First-principles data

When TaNbSn3S7Se3 [Cm, #8] is calculated with LDA (remark: doubtful: it includes the strain energy of another functional's geometry), the formation energy referenced to the Cm phases of Nb2Sn3S7Se3 and Ta2Sn3S7Se3 is -1.037 meV/atom.